Calculated properties

DD-PBE0 on HSE06 geometries gives Hf on Al's site in wurtzite AlN (P63mc) (charge -1, spin 1, about Cs symmetry, nucleus: Al with 4 N at 1.87 to 1.91 Å, 5.35 Å from the atom with the most spin, mean of 2 alike) (remark: the ground state is unsure) a quadrupole coupling eQVzz/h of ²⁷Al of 2.68 MHz and a net spin on the atom (in its Voronoi cell) of 0.007 electrons.